reaction Ir(Cp)* → Ir* + (Cp)* on Ir(111) precovered with 3.9 N per nm², slab cell with a surface area of 1.03 nm² by r2SCAN+rVV10//rev-vdW-DF2 (remark: this method puts whole depositions too far uphill) -> reaction energy with each species adsorbed separately 1.35 eV
reaction Rh(C2H4)2(acac)* → Rh(C2H4)(acac)* + C2H4* on Rh(100), acac: acetylacetonate by optB88-vdW//rev-vdW-DF2 (remark: this method puts whole depositions too far uphill) -> reaction energy with each species adsorbed separately -0.92 eV